First-principles data

freestanding ZrO<sub>2</sub> membrane with (110) faces and 8 cation layers, derived from the monoclinic P21/c polymorph, double-sided H<sub>2</sub>O adsorption, 3 per side per 39 Å² cell
functional: r2SCAN+rVV10
remark: not checked against measurements
average bond length d<sub>avg</sub> in cation layer 1 from the surface (mean of both sides of the slab): 2.142 angstrom
average bond length d<sub>avg</sub> in cation layer 2 from the surface (mean of both sides of the slab): 2.144 angstrom
average bond length d<sub>avg</sub> in cation layer 3 from the surface (mean of both sides of the slab): 2.146 angstrom
average bond length d<sub>avg</sub> in cation layer 4 from the surface (mean of both sides of the slab): 2.146 angstrom

a free-standing (001) film of 6 cation layers cut from antipolar orthorhombic (Pbca) HfO2, indexed on a 10.0 × 5.2 × 5.0 Å cell, at -3% biaxial strain, bare
functional: r2SCAN+rVV10
remark: not checked against measurements
average bond length d<sub>avg</sub> in cation layer 1 from the surface (mean of both sides of the slab): 2.048 angstrom
average bond length d<sub>avg</sub> in cation layer 2 from the surface (mean of both sides of the slab): 2.107 angstrom
average bond length d<sub>avg</sub> in cation layer 3 from the surface (mean of both sides of the slab): 2.107 angstrom